First-principles data

SiClOH* dissociation to OH* + SiCl* on Si-terminated MoSi2(112) (tetragonal phase) / RPBE//rev-vdW-DF2 (remark: not checked against measurements; the surface itself rearranges) / reaction energy E_rxn, non-interacting separate adsorbates -0.25 eV